First-principles data

We ran LDA on Ag2 Au1 Cu3 In3 Y3 in Imm2, #44 (remark: doubtful: it includes the strain energy of another functional's geometry) and found that its ΔE_mix vs. F-43m YAgCuIn and F-43m YAuCuIn is -0.062 meV per atom.